DFT results

With detailed balance with unit sticking on optB88-vdW//rev-vdW-DF2, we obtain for adsorbed MoO₂I₂ on Mo(110) (remark: the same calculation in rev-vdW-DF2 missed its lab check on binding energies) a log10 of the thermal desorption rate constant k_des in s⁻¹ at 200 °C of -46.0, a log10 of the thermal desorption rate constant k_des in s⁻¹ at 300 °C of -34.7 and a log10 of the thermal desorption rate constant k_des in s⁻¹ at 400 °C of -26.9.